DFT results

r2SCAN ΔSCF on r2SCAN+rVV10 geometries predicts that a C atom (bonded to 3 H and C) of intact adsorbed EtOH on bare zinc-blende ZnS(110) (at a coverage of 0.82/nm²) (remark: its lab check passed, but had no case like this) has a C 1s core ionization energy (relative to the vacuum level of the surface with no adsorbate, calibrated using one experimental peak) of 290.65 eV.

PBEsol ΔSCF on r2SCAN+rVV10 geometries gives a C atom (bonded to H, 2 C and Ir; one of 5 alike) of intact adsorbed (1,3-cyclohexadiene)(methylcyclopentadienyl)iridium on clean Cu(111) surface (at a coverage of 0.67/nm²) (remark: its lab check passed, but had no case like this; partly dissociated, with a bond stretched by over 18%) a binding energy of the C 1s photoemission line (zero at the Fermi level, calibrated using one measured line) of 284.24 eV.

HSE06 ΔSCF on r2SCAN+rVV10 geometries gives a C atom (in C7H11NZr; bonded to H, 2 C and Zr; one of 5 alike) of the adsorbed product of the step O-H* + O-Zr(C5H5)(NMe2)2* → (O)2Zr(C5H5)(NMe2)* + HNMe2 (earlier: ZrCp(NMe2)3 binds at O-H and loses NMe2 as HNMe2) on hydroxylated alpha-phase Al2O3 (0001) with 15.3 × 10¹⁴ bridging OH groups per cm² (at a coverage of 0.73/nm²) (remark: its lab check passed, but had no case like this; the product may have lower forms) a C 1s core ionization energy (relative to the vacuum level of the surface with no adsorbate, calibrated using one experimental peak) of 288.58 eV.

HSE06 ΔSCF on r2SCAN+rVV10 geometries predicts that a C atom (bonded to 3 H and Si; one of 3 alike) of intact adsorbed SiMe3(NMe2) on p(2×2) asymmetric-dimer phase of clean Si0.5Ge0.5(100) (at a coverage of 0.82/nm²) (remark: its lab check passed, but had no case like this; one random arrangement of the alloy) has a C 1s core ionization energy (relative to the vacuum level of the surface with no adsorbate, calibrated using one experimental peak) of 289.61 eV.

RPBE ΔSCF on r2SCAN+rVV10 geometries gives a C atom (bonded to 3 H, and to 3 Mo of the surface) of intact adsorbed CH3 on clean Mo(110) surface (at a coverage of 0.89/nm²) a binding energy of the C 1s photoemission line (zero at the Fermi level, calibrated using one measured line) of 284.25 eV.

PBEsol ΔSCF on r2SCAN+rVV10 geometries predicts that a C atom (in C5H7O2; bonded to 3 H and C; one of 2 alike) of reacted acetylacetone (enol) (split into C5H7O2 (on Sn) and H (on O)) on bare rutile SnO2(110) (coverage 0.78 per nm²) (remark: its lab check passed, but had no case like this; other products may be lower) has a C 1s core ionization energy (relative to the vacuum level of the surface with no adsorbate, calibrated using one experimental peak) of 290.68 eV.

PBEsol ΔSCF on r2SCAN+rVV10 geometries predicts that a C atom (bonded to 3 H and C; one of 4 alike) of intact adsorbed Si(OEt)4 on structurally distorted (100)-oriented cubic TaN with a bare surface (at a coverage of 0.65/nm²) (remark: its lab check passed, but had no case like this; the thin slab distorts; the surface is metastable, as it has a lower form; the slab is probably too thin, so it may be 0.4 eV off; the hole is probably overscreened in this small cell) has a binding energy of the C 1s photoemission line (zero at the Fermi level, calibrated using one measured line) of 285.81 eV.

r2SCAN ΔSCF on r2SCAN+rVV10 geometries gives a C atom (in C4F5; bonded to F and 2 C, and to O of the surface) of reacted hexafluorobutadiene (split into F (on Ga) and C4F5 (on Ga and O)) on bare β-Ga2O3(010) (coverage 0.73 per nm²) (remark: its lab check passed, but had no case like this; the surface is metastable, as it has a lower form; other products may be lower) a C 1s core ionization energy (relative to the vacuum level of the surface with no adsorbate, calibrated using one experimental peak) of 294.27 eV.

r2SCAN ΔSCF on r2SCAN+rVV10 geometries gives a C atom (bonded to H and 2 C; one of 5 alike) of intact adsorbed phenol on bare NiAl(110) surface (at a coverage of 1.08/nm²) (remark: its lab check passed, but had no case like this) a binding energy of the C 1s photoemission line (zero at the Fermi level, calibrated using one measured line) of 284.65 eV.

r2SCAN ΔSCF on r2SCAN+rVV10 geometries gives a C atom (in C11H24N3Zr; bonded to H, 2 C and Zr) of reacted ZrCp(NMe2)3 (turned into C11H24N3Zr (with H from the slab, on Hf and O)) on hydroxyl-covered monoclinic HfO2(001) with a bridging OH density of 7.6 × 10¹⁴ cm⁻² (at a coverage of 0.95/nm²) (remark: its lab check passed, but had no case like this; other products may be lower) a C 1s core ionization energy (relative to the vacuum level of the surface with no adsorbate, calibrated using one experimental peak) of 288.54 eV.

r2SCAN ΔSCF on r2SCAN+rVV10 geometries gives a C atom (in C4H10Al; bonded to 3 H and C; C-C 1.55 Å) of reacted AlEt3 (split into C4H10Al (on Al and N) and C2H5 (on Al)) on bare AlN(10-10) (coverage 1.08 per nm²) (remark: its lab check passed, but had no case like this; other products may be lower) a C 1s core ionization energy (relative to the vacuum level of the surface with no adsorbate, calibrated using one experimental peak) of 289.97 eV.

r2SCAN ΔSCF on r2SCAN+rVV10 geometries gives a C atom (bonded to 2 C and O) of intact adsorbed hexafluoroacetylacetone (enol) on TiN(111) with a complete NH monolayer at the would-be N positions (at a coverage of 1.08/nm²) (remark: its lab check passed, but had no case like this; an idealized termination; a bond of the surface opens) a binding energy of the C 1s photoemission line (zero at the Fermi level, calibrated using one measured line) of 286.27 eV.

HSE06 ΔSCF on r2SCAN+rVV10 geometries predicts that a C atom (bonded to H and 2 N) of intact adsorbed imidazole on surface-hydroxylated anatase TiO2(001) (4.7 OH_t/nm²) (at a coverage of 0.78/nm²) (remark: the real surface's full reconstruction is left out) has a C 1s core ionization energy (relative to the vacuum level of the surface with no adsorbate, calibrated using one experimental peak) of 292.36 eV.

RPBE ΔSCF on r2SCAN+rVV10 geometries gives a C atom (in C6H18N3Ti; bonded to 3 H and N; 2.9 Å above the adsorbate-free surface's top heavy atom) of reacted TiCp(NMe2)3 (split into C6H18N3Ti (on Si and Ti) and C5H5 (on Ti)) on bare C54-TiSi2(001) (coverage 0.64 per nm²) (remark: its lab check passed, but had no case like this; the thin slab distorts; the surface is metastable, as it has a lower form; other products may be lower) a binding energy of the C 1s photoemission line (zero at the Fermi level, calibrated using one measured line) of 285.97 eV.

PBEsol ΔSCF on r2SCAN+rVV10 geometries gives a C atom (bonded to 3 H and C; one of 4 alike) of intact adsorbed Hf(NEtMe)4 on clean W(110) surface (at a coverage of 0.67/nm²) (remark: its lab check passed, but had no case like this; the hole is probably overscreened in this small cell; a charge-transfer final state, so the main line may lie higher) a binding energy of the C 1s photoemission line (zero at the Fermi level, calibrated using one measured line) of 285.34 eV.

r2SCAN ΔSCF on r2SCAN+rVV10 geometries predicts that a C atom (in C2H5; bonded to 3 H and C) of reacted AlEt3 (split into C4H10AlF (with F from the slab, on F) and C2H5 (on Si)) on β-Si3N4 (0001) surface holding 6.0 F atoms and 6.0 NH species per nm² (at a coverage of 0.67/nm²) (remark: its lab check passed, but had no case like this; other products may be lower) has a C 1s core ionization energy (relative to the vacuum level of the surface with no adsorbate, calibrated using one experimental peak) of 290.23 eV.

PBEsol ΔSCF on r2SCAN+rVV10 geometries gives a C atom (in C5O5W; bonded to O and W; one of 3 alike) of the adsorbed product of the step W(CO)6 → W(CO)5* + CO* on clean Ru(0001) surface (at a coverage of 0.99/nm²) (remark: its lab check passed, but had no case like this; the product may have lower forms) a binding energy of the C 1s photoemission line (zero at the Fermi level, calibrated using one measured line) of 285.92 eV.

HSE06 ΔSCF on r2SCAN+rVV10 geometries predicts that a C atom (bonded to 2 H, C and S) of intact adsorbed EtSH on fluorinated wurtzite ZnO(10-10), with 11.9 F per nm² (coverage 0.75 per nm²) (remark: its lab check passed, but had no case like this; the surface is metastable, as it has a lower form; a bond of the surface opens) has a C 1s core ionization energy (relative to the vacuum level of the surface with no adsorbate, calibrated using one experimental peak) of 292.49 eV.

HSE06 ΔSCF on r2SCAN+rVV10 geometries predicts that a C atom (in a molecule with no bond to the surface; bonded to 3 H and N) of intact adsorbed MeNHNH2 on silanol-terminated SiO2 (α-cristobalite, (101) face) with 4.9 single ≡Si–OH sites per nm² (at a coverage of 0.61/nm²) (remark: its lab check passed, but had no case like this) has a C 1s core ionization energy (relative to the vacuum level of the surface with no adsorbate, calibrated using one experimental peak) of 291.92 eV.

HSE06 ΔSCF on r2SCAN+rVV10 geometries predicts that a C atom (bonded to 3 H and C; one of 2 alike) of intact adsorbed AlMe2(OiPr) on clean Ge(100)-p(2×2) surface with asymmetric dimers (at a coverage of 0.78/nm²) (remark: its lab check passed, but had no case like this) has a C 1s core ionization energy (relative to the vacuum level of the surface with no adsorbate, calibrated using one experimental peak) of 289.43 eV.

HSE06 ΔSCF on r2SCAN+rVV10 geometries gives a C atom (in C2H3O2; bonded to 3 H and C) of reacted acetic acid (split into C2H3O2 (on Zr) and H (on O)) on hydroxyl-covered monoclinic ZrO2(001) with a bridging OH density of 7.5 × 10¹⁴ cm⁻² (at a coverage of 0.93/nm²) (remark: its lab check passed, but had no case like this; other products may be lower) a C 1s core ionization energy (relative to the vacuum level of the surface with no adsorbate, calibrated using one experimental peak) of 290.14 eV.

r2SCAN ΔSCF on r2SCAN+rVV10 geometries gives a C atom (in C8H20N2OTa; bonded to 3 H and C; C-C 1.53 Å; one of 4 alike) of the adsorbed product of the step O-Ta(NtBu)(NEt2)2* + H2O → O-Ta(NtBu)(NEt2)(OH)* + HNEt2 (earlier: Ta(NtBu)(NEt2)3 binds at O-H and loses NEt2 as HNEt2) on amorphous Ta2O5 surface with OH at an areal density of 4.7 nm⁻² (at a coverage of 0.79/nm²) (remark: its lab check passed, but had no case like this; one small patch, and a learned potential made the glass; the surface is metastable, as it has a lower form; the product may have lower forms) a C 1s core ionization energy (relative to the vacuum level of the surface with no adsorbate, calibrated using one experimental peak) of 288.90 eV.

PBEsol ΔSCF on r2SCAN+rVV10 geometries gives a C atom (bonded to H and 2 C; one of 3 alike) of intact adsorbed pyridine on clean hexagonal La2O3(0001) (at a coverage of 0.83/nm²) (remark: its lab check passed, but had no case like this; a little less sure, as it converged slowly) a C 1s core ionization energy (relative to the vacuum level of the surface with no adsorbate, calibrated using one experimental peak) of 290.35 eV.

RPBE ΔSCF on r2SCAN+rVV10 geometries gives a C atom (bonded to 3 H and Si; one of 2 alike) of intact adsorbed SiMe2Cl2 on Ir(111), with a quarter layer of O in fcc hollows (2×2) (coverage 0.98 per nm²) (remark: its lab check passed, but had no case like this; at best metastable, as a reacted form is lower) a binding energy of the C 1s photoemission line (zero at the Fermi level, calibrated using one measured line) of 284.18 eV.